| crystal | space group | system | method | result |
|---|---|---|---|---|
| Nb5N6 | P63/mcm | dilute Cd dopant | r²SCAN | Cd solution enthalpy 1.78 eV; solution enthalpy ΔH_sol of Cd at the solid solubility limit 1.78 eV; misfit volume of Cd 4.0 Å3 |
| MnP-type IrSi | Pnma | dilute Cd solute | r²SCAN | Cd solution enthalpy 1.07 eV; solution enthalpy ΔH_sol of Cd at the solid solubility limit 1.07 eV; misfit volume of Cd 6.9 Å3; E_bind(Cd–vac) -0.18 eV |
| NbSi | Cmcm | dilute Cd dopant | r²SCAN | Cd solution enthalpy 1.90 eV; solution enthalpy ΔH_sol of Cd at the solid solubility limit 1.90 eV; misfit volume of Cd 8.9 Å3 |
| Hf2CoSi2 | C2/m | dilute Cd dopant | r²SCAN | Cd solution enthalpy 1.63 eV; solution enthalpy ΔH_sol of Cd at the solid solubility limit 1.63 eV; misfit volume of Cd 8.9 Å3 |